| compound | system | functional | remark | d$_{min}$(Ge–Ge) [Å] | upper end of the Ge–Ge bond-length range [Å] | Ge–Ta bond length to the adsorbate [Å] |
|---|---|---|---|---|---|---|
| (2×1)-reconstructed Ge(100) surface with each dimer atom capped by one H | surface Ge atom (bonded to 3 Ge, and to Ta of the adsorbate; 0.3 Å above the adsorbate-free surface's top heavy atom) beside the adsorbed product of the step Ge-H* + Ta(NMe2)5 → Ge-Ta(NMe2)4* + HNMe2, adsorption density 0.78 nm⁻² | r2SCAN+rVV10 | the product may have lower forms | 2.50 | 2.54 | 2.90 |